Computed values

crystal; method; remark; electron barrier from the first layer into the second [eV]
In0.5Al0.5P/AlAs on GaAs(110); HSE06 with spin–orbit coupling; -; -0.072
AlAs0.25P0.3125Sb0.4375/InP grown on InP(001); HSE06 with spin–orbit coupling; the electron barrier from the first layer into the second and hole barrier from the first layer into the second missed their lab checks; -0.445